DFT results

TlBO₂ in R3̄
functional: DD-RSH-CAM with spin-orbit coupling
calculated energy by which the lowest direct gap exceeds the band gap with the DD-RSH-CAM functional: 0.09 eV

Ga₃AsS₃ in Cm
functional: DD-RSH-CAM with spin-orbit coupling
calculated energy by which the lowest direct gap exceeds the band gap with the DD-RSH-CAM functional: 0.17 eV

ZnGa₄Se₅ in P3̄m1
functional: DD-RSH-CAM with spin-orbit coupling
calculated energy by which the lowest direct gap exceeds the band gap with the DD-RSH-CAM functional: 0.00 eV

Al₂Ti₂SiO₉ in C2/c
functional: DD-RSH-CAM
calculated energy by which the lowest direct gap exceeds the band gap with the DD-RSH-CAM functional: 0.17 eV

HgAl₂SiAs₄ in I4̄2m
functional: DD-RSH-CAM with spin-orbit coupling
calculated energy by which the lowest direct gap exceeds the band gap with the DD-RSH-CAM functional: 0.00 eV

Ba2Sr2AsPH2 in P21
functional: DD-RSH-CAM with spin-orbit coupling
calculated energy by which the lowest direct gap exceeds the band gap with the DD-RSH-CAM functional: 0.28 eV

AlN
functional: DD-RSH-CAM
calculated energy by which the lowest direct gap exceeds the band gap with the DD-RSH-CAM functional: 0.00 eV

SeO₂ in P6₃/m
functional: DD-RSH-CAM with spin-orbit coupling
calculated energy by which the lowest direct gap exceeds the band gap with the DD-RSH-CAM functional: 0.06 eV

Cs₄Te₂Se₃S in Pm
functional: DD-RSH-CAM with spin-orbit coupling
calculated energy by which the lowest direct gap exceeds the band gap with the DD-RSH-CAM functional: 0.01 eV

CuBe₂GaTe₄ in I4̄
functional: DD-RSH-CAM with spin-orbit coupling
calculated energy by which the lowest direct gap exceeds the band gap with the DD-RSH-CAM functional: 0.28 eV

Ag₂AlBSe₄ in I4̄
functional: DD-RSH-CAM with spin-orbit coupling
calculated energy by which the lowest direct gap exceeds the band gap with the DD-RSH-CAM functional: 0.00 eV

Sn₄O₇ in P4₂/m
functional: DD-RSH-CAM with spin-orbit coupling
calculated energy by which the lowest direct gap exceeds the band gap with the DD-RSH-CAM functional: 0.72 eV

GeIrSe in Pbca
functional: DD-RSH-CAM with spin-orbit coupling
calculated energy by which the lowest direct gap exceeds the band gap with the DD-RSH-CAM functional: 0.00 eV

zinc blende BeO
functional: DD-RSH-CAM
calculated energy by which the lowest direct gap exceeds the band gap with the DD-RSH-CAM functional: 0.74 eV

Be3TeSe2 in Imm2
functional: DD-RSH-CAM with spin-orbit coupling
calculated energy by which the lowest direct gap exceeds the band gap with the DD-RSH-CAM functional: 0.16 eV

LiGe₂Br₅ in C2/m
functional: DD-RSH-CAM with spin-orbit coupling
calculated energy by which the lowest direct gap exceeds the band gap with the DD-RSH-CAM functional: 0.14 eV

CaPtO3 in Cmcm
functional: DD-RSH-CAM with spin-orbit coupling
calculated energy by which the lowest direct gap exceeds the band gap with the DD-RSH-CAM functional: 0.07 eV

In₄SeS₃ in R3m
functional: DD-RSH-CAM with spin-orbit coupling
calculated energy by which the lowest direct gap exceeds the band gap with the DD-RSH-CAM functional: 0.00 eV

GeSiO₄ in Cmmm
functional: DD-RSH-CAM with spin-orbit coupling
calculated energy by which the lowest direct gap exceeds the band gap with the DD-RSH-CAM functional: 0.00 eV

RbGaTe₂ in C2/c
functional: DD-RSH-CAM with spin-orbit coupling
calculated energy by which the lowest direct gap exceeds the band gap with the DD-RSH-CAM functional: 0.46 eV

BeAl₂GeN₄ in I4̄2m
functional: DD-RSH-CAM with spin-orbit coupling
calculated energy by which the lowest direct gap exceeds the band gap with the DD-RSH-CAM functional: 0.00 eV

claudetite I (As₂O₃)
functional: DD-RSH-CAM with spin-orbit coupling
calculated energy by which the lowest direct gap exceeds the band gap with the DD-RSH-CAM functional: 0.26 eV

MgAl₂GeN₄ in I4̄2m
functional: DD-RSH-CAM with spin-orbit coupling
calculated energy by which the lowest direct gap exceeds the band gap with the DD-RSH-CAM functional: 0.00 eV

BaGeSi in P2₁/m
functional: DD-RSH-CAM with spin-orbit coupling
calculated energy by which the lowest direct gap exceeds the band gap with the DD-RSH-CAM functional: 0.12 eV